DFT results

With SevenNet-l3i5 (machine-learned potential), we obtain for TaHfN2 [P-6m2, #187] an average volume per atom of 11.2 Å3/atom.
Calculations on In2SrSbP [P63mc, #186] with MACE-MPA-0 (machine-learned potential) yield an average volume per atom of 31.0 Å3/atom.